Calculated properties

At the PBE level, LiZr$_{2}$NiIn (Cmmm) shows a distance from Zr to its farthest first-shell neighbor of 3.515 Å.

According to PBE+D3(BJ), RbCSeF$_{3}$ (P2$_{1}$/c) (remark: doubtful) has a m$_{h}$* (harmonic average over directions) of 4.829 m_e.

According to PW91, PtMgO2 (R-3m) (remark: doubtful) has a density of states within about 0.2 eV of the Fermi energy of 0.832 states/eV per atom and a mean magnitude of the group velocity on the Fermi surface of 2.408 10⁵ m/s.

According to r2SCAN, Th2Zn17 (R-3m) has a density of states within about 0.4 eV of the Fermi energy of 0.222 states/eV per atom.